Simulation summary

| Crystal | Space group | Case | Method | Remark | Result |
|---|---|---|---|---|---|
| Ag2PS3 | P21/c | - | r2SCAN+rVV10 | - | formation energy from the elements -0.26 eV/atom |
| Li2Mg2Si4O11 | P-1 | - | r2SCAN | - | elastic shear modulus 48 GPa; Young's modulus (Y) 121 GPa |
| six-layer hexagonal BaRuO₃ | - | - | r2SCAN | - | mass per unit volume 7.07 g cm⁻³; decomposition energy ΔEd (compound minus competing phases) -27 meV atom⁻¹; cohesive energy Ec 5.42 eV/atom; electronic DOS g(EF) 0.24 per eV per atom |
| PtCr₂O₈ | C2/m | - | r2SCAN+rVV10 | - | energy barrier for interlayer sliding 11.30 meV Å⁻² |
| Rb₂BaOsO₆ | C2/m | - | r2SCAN | - | atomic volume 17.6 Å^3/atom |
| TcAl₆ | Cmcm | - | r2SCAN | - | elastic shear modulus 73.6 GPa; Young's modulus (Y) 183 GPa |
| Cd2ZnO3 | Cmc21 | carriers: electrons | HSE06 with spin-orbit coupling where it matters, at 300 K | - | HSE06 electron DOS mass 0.19 m₀ |
| KV₄O₉ | Pc | - | r2SCAN+U | - | volume expansion upon Li insertion 6.7 %; average open-circuit voltage (OCV) for Li insertion 3.30 V; energy above competing phases after full Li insertion 24 meV atom⁻¹; average binding energy per Li atom in the voids 3.30 eV |
| (111)-oriented Ba₄Ag₄Si₂Te₉ surface | Pbam | - | r2SCAN | perhaps lowered by a distortion | surface energy σ 0.37 J/m2 |
| Co₂₁Sn₂B₆ | Fm3̄m | dilute Pd impurity | r2SCAN | - | palladium heat of solution 0.03 eV; enthalpy of dissolution per Pd atom at saturation 1.04 eV; volume change per Pd solute atom 4.6 Å³ |
| Cu₂NiO₄ | C2/c | neutral vacancy on the O sublattice (V_O), O-rich | r2SCAN | - | E_form 0.75 eV |
| (112̄0)-oriented Rh₃Te₈ surface | R3̄ | - | r2SCAN+rVV10 | - | surface energy σ 0.80 J/m2 |
| Li₂FeScSi₄O₁₂ | C2 | - | r2SCAN+U | - | formation energy from the elements -2.97 eV/atom |
| Hf₃TaN₂ | P2₁/m | - | r2SCAN | - | atomic volume 14.7 Å^3/atom |
| TiRh₂ | Pnma | - | r2SCAN | - | B0 231 GPa |
| (101)-oriented Ca₃CuSi₂ surface | Pnma | - | r2SCAN+rVV10 | - | work function 2.41 eV |
| BiMnO3 | Pnma | (100) surface | r2SCAN | - | valence band maximum below the vacuum level 5.07 eV |
| (311)-oriented Ti₃Zn₃O surface | Fd3̄m | - | r2SCAN+rVV10 | - | surface energy σ 2.19 J/m2 |
| Ti3Mo3B4 | Amm2 | - | r2SCAN | - | mass per unit volume 6.94 g cm⁻³; decomposition energy ΔEd (compound minus competing phases) 8 meV atom⁻¹; cohesive energy Ec 6.29 eV/atom; electronic DOS g(EF) 0.27 per eV per atom |
| BaIn | Pm3̄m | - | r2SCAN | - | atomic volume 39.4 Å^3/atom |
| DyPd₂Sn | Fm3̄m | - | r2SCAN | 4f levels left out | theoretical Eg 0.00 eV |
| (100)-oriented SrSnGeO₅ surface | C2/c | - | r2SCAN+rVV10 | - | EA (semi-local DFT) 3.78 eV; E_vac − E_VBM (semilocal DFT) 7.11 eV |
| (101̄)-oriented Ba₃B₆O₁₁F₂ surface | P2₁ | - | band alignment in G0W0 (on r2SCAN's bands) | from the mean of two faces 1.1 eV apart; about 0.7 eV more on a face of like energy | ionisation potential of the most stable crystal face from one-shot GW 8.20 eV; E_vac − E_CBM (G0W0, most stable face) -0.33 eV |
| ThGeS | I4/mmm | - | r2SCAN+rVV10 | - | equilibrium crystal shape (ECS) elongation 1; ECS flatness 1.52; surface area fraction of the dominant form on the equilibrium crystal shape 39 %; ⟨γ⟩_Wulff 1.099 J/m2; 5 nm particle formation energy -1.408 eV/atom; particle sphericity from the Wulff construction 0.89 |